DFT results

According to RPBE//rev-vdW-DF2, SiHCl2 adsorbed on Co/Si-terminated CoSi(100) precovered with 0.6 iPr-dad per nm² (1.56 nm² cell, iPr-dad: 1,4-diisopropyl-1,4-diazabutadiene) (remark: the same calculation in rev-vdW-DF2 missed its lab check on clean surfaces) has a formation energy (against HCl(g), SiH4(g) and H2(g)) of -1.91 eV.
At the PBEsol on HSE06 geometries level, Mn on Ga's site next to Zn on Ga's site in wurtzite GaN (P63mc) (charge 0, spin 3/2, about Cs symmetry, nucleus: Mn with 4 N at 1.81 to 1.94 Å, part of the defect and with the most spin) shows a net spin on the atom (in its Voronoi cell) of 2.700 electrons.
At the optB86b-vdW on r2SCAN geometries level, a substitutional Sc impurity at the Pd site in Pd2Si (palladium silicide) (P-62m) (lowest-energy inequivalent site, rich limits bounded by the elemental phases or spontaneous vacancy formation, competing compounds not considered) (remark: not checked against measurements) shows a solution energy (Pd-rich, Sc from bulk Sc) of -0.84 eV and a solution energy (Si-rich, Sc from bulk Sc) of -1.85 eV.
According to RPBE on rescaled r2SCAN geometries, a free-standing 0.89 nm thick (0001) film of Re (P63/mmc) (4 atomic layers) (remark: not checked against measurements) has an excess energy over the bulk crystal (0 K) of 0.492 eV/atom and an excess energy per nominal surface area (0 K) of 2.35 J/m².
At the r²SCAN level, an In atom (bonded to 5 O; to 6 O without the defect; 2.33 Å from the defect) at an O vacancy (charge +2; the missing O was bonded to 3 In; nearest metals In at 2.1 Å, In at 2.3 Å, In at 2.4 Å, In at 3.0 Å and In at 3.2 Å) in amorphous indium gallium zinc oxide with an atomic ratio of In:Ga:Zn = 5:1:6 (remark: not checked against measurements; a learned potential made the glass; without the cell's charged background, about 0.2 eV higher per unit of positive charge; with the core hole its sign may differ) shows an initial-state In 1s binding-energy shift (relative to its element's mean in the defect-free film) of 0.33 eV and an initial-state In 1s binding-energy shift (relative to the same atom without the defect) of 0.56 eV.
At the harmonic transition-state theory on optB88-vdW//rev-vdW-DF2 level, the conversion of adsorbed CH3OH to adsorbed CH3O plus adsorbed hydrogen on Ru(10-15) covered beforehand by 1.2 DMBD per nm² (1.69 nm² cell, dmbd: 2,3-dimethylbutadiene) (remark: the same calculation in rev-vdW-DF2 missed its lab check on clean surfaces' barriers) shows a log10 of the forward rate constant in s⁻¹ (200 °C) of 9.6, a log10 of the forward rate constant in s⁻¹ (300 °C) of 10.1, a log10 of the forward rate constant in s⁻¹ (400 °C) of 10.5 and a log10 of the backward rate constant in s⁻¹ (300 °C, per site at unit coverages) of 0.9.
According to harmonic transition-state theory on r2SCAN+rVV10//rev-vdW-DF2, the reaction SiF2I2* → SiF2I* + I* on Si-terminated ZrSi2(021) (axes c < a < b) (remark: the same calculation in rev-vdW-DF2 missed its lab check on barriers; the saddle has no imaginary mode on a rigid slab; the saddle is mainly another motion than the bond's breaking) has a log10 of the forward rate constant in s⁻¹ (200 °C) of 11.6, a log10 of the forward rate constant in s⁻¹ (300 °C) of 11.7, a log10 of the forward rate constant in s⁻¹ (400 °C) of 11.8, a log10 of the backward rate constant in s⁻¹ (300 °C, per site at unit coverages) of -5.1 and a log10 of the reaction probability per collision from the gas (300 °C) of -0.7.
At the RPBE//r2SCAN+rVV10 level, the etch step COF2(g) → COF (on 1 Al and 1 N) + F (on 1 Al), with the surface's Al-N formed, and Al-N parted (COF2 breaking its C-F bond) on bare AlN(10-10) (0.93 nm² cell) (remark: not checked against measurements; crowded by its periodic images) shows a reaction energy (from the separated reactants to the product) of -4.14 eV.